Within BEEF-vdW, on RPBE's structures, the (110) surface of Co4Al3Si in P4/mmm is found to have an adsorption energy ΔE_ads of COOH calculated with the BEEF-vdW functional of -1.38 eV, a ΔΔE_ads(COOH − HCOO) calculated with BEEF-vdW of 0.42 eV and an adsorption energy ΔE_ads of HCOO calculated with the BEEF-vdW functional of -1.80 eV.